scalar-relativistic ωB97M-V gives a single gas-phase pair of neutral I and Tl atoms (lowest electronic state found, relative to the separate atoms) (remark: not checked against measurements) an interaction energy (0.4 Å apart) of 9118.4 eV, an interaction energy (0.45 Å apart) of 6405.4 eV, an interaction energy (0.5 Å apart) of 4659.8 eV, an interaction energy (0.6 Å apart) of 2625.1 eV, an interaction energy (0.7 Å apart) of 1530.2 eV and an interaction energy (0.8 Å apart) of 932.8 eV.
ωB97M-V/C-PCM//B3LYP-D4 gives NH3-induced Si–Si bond breaking in the water-solvated silicon model cluster SiH3-SiH3 (3 further explicit waters, etchant at 1 mol/L, direct path with no adduct) (remark: this method missed its lab check) a Gibbs energy barrier at 25 °C (largest rise from the reactants or any minimum reached first) of 147.0 kJ/mol and a log10 of the Eyring rate per bond in s⁻¹ (25 °C, 1 mol/L of etchant) of -13.0.